{"compound": "(010) Fe3Si4 surface", "space_group": "C2/m", "system": "9.0-Å-thick slab", "method": "GGA-PBEsol", "remark": "doubtful", "E_surf [J/m2]": 2.15}
{"compound": "pyrite-type PbO2", "space_group": "Pa-3", "system": "(110) surface, 5.7 Å film", "method": "GGA-PBEsol", "E_surf [J/m2]": 1.04}